First-principles data

La3Pt2In3 (P-62m) by r2SCAN → field gradient Vzz (La) 5.11 ×10²¹ V/m², field gradient's asymmetry (La) 0.49, quadrupole coupling size (La) 25.4 MHz, highest NQR line (La) 5.31 MHz, field gradient Vzz (In) -9.35 ×10²¹ V/m², field gradient's asymmetry (In) 0.40
TlHg2PaCl6 (Fm-3m, No. 225) by r2SCAN+rVV10 → electrons per atom (filled shells, Pa 5f) 1.6, band centre from the valence band top (filled shells, Pa 5f) -2.47 eV, electrons per atom (filled shells, Cl 3p) 5.2, band centre from the valence band top (filled shells, Cl 3p) -2.67 eV